Formula & Space group & Functional & Result \\
\hline
KMo$_{2}$N$_{2}$F$_{5}$ & I4/mmm, tetragonal & r2SCAN+rVV10 & theoretical least direct gap 2.22 eV \\
CaIrAs & Pmc21 & r2SCAN & density 8.15 g/cm³; energy above competing phases 29 meV/atom; cohesive energy 4.88 eV/atom; states at Fermi level 0.57 per eV per atom \\
BaRhBi & P63/mmc & PBE & density 7.94 g/cm³; energy above competing phases 134 meV/atom; cohesive energy 3.85 eV/atom; states at Fermi level 1.23 per eV per atom \\
KMn4AsSe3 & Amm2 & r2SCAN & density 3.84 g/cm³; cohesive energy 3.59 eV/atom \\